First-principles data

When polar o-HfO2 (101) (bulk Pmn2_1, free-standing slab, 2 cation layers) (indexed on a 3.4 × 5.1 × 3.8 Å cell, bare, faces named by its polarization as cut) is calculated with HSE06 on r2SCAN+rVV10 geometries (remark: not checked against measurements), the energy of the parent bulk crystal relative to the bulk monoclinic (P21/c) phase is 135.6 meV per cation.
We ran r2SCAN on r2SCAN+rVV10 geometries on an isolated slab with 4 metal-atom layers built from bulk P42/nmc ZrO2 in the (001) orientation (indexed on a 3.6 × 3.6 × 5.2 Å cell, with 2 H2O taken up on each face per 26 Å² cell) (remark: not checked against measurements) and found that its energy of the parent bulk crystal relative to the bulk monoclinic (P21/c) phase is 79.8 meV per cation.
We ran PBEsol on r2SCAN+rVV10 geometries on a free-standing (111) slab of polar orthorhombic (Pca21) Hf0.5Zr0.5O2 with 5 cation layers (polar axis c, Hf and Zr in alternate planes, with 6 H2O taken up on each face per 45 Å² cell) (remark: not checked against measurements) and found that its energy of the parent bulk crystal relative to the bulk monoclinic (P21/c) phase is 55.2 meV per cation.